Cu$_{5}$GaO$_{4}$ (P1) by r2SCAN meta-GGA => mean atomic volume 11.0 A^3/atom
AgHg$_{2}$InTe$_{4}$ (P$\bar{4}$2m) by HSEsol => calculated minimum direct band gap 0.34 eV, density ρ 7.06 g/cm3, formation energy ΔE$_{cp}$ relative to the most competing phases 5 meV atom⁻¹
CrTiO$_{3}$ (R3c) by r2SCAN+U => formation energy -2.75 eV per atom
Ta2MoN5 (P321) by r2SCAN meta-GGA (remark: the magnetic order is undecided) => total magnetic moment per atom 0.05 Bohr magnetons per atom
LaLuTe3 (P4/mmm) by r2SCAN+rVV10 => formation energy -1.59 eV per atom
NiV$_{2}$O$_{5}$ (Cc) by r2SCAN+U => formation energy -2.14 eV per atom
CaZrO (P3m1) by r2SCAN meta-GGA => density ρ 4.76 g/cm3, formation energy ΔE$_{cp}$ relative to the most competing phases 27 meV atom⁻¹, cohesive energy of the solid 5.66 eV per atom, electronic DOS g(E$_{F}$) 0.25 per eV per atom
CaCrO3 (P4/mbm) by r2SCAN+U => compression modulus 195 GPa; vs experiment: CaCrO3 (perovskite, Pnma): bulk modulus = 189 GPa (298 K, high-pressure x-ray diffraction)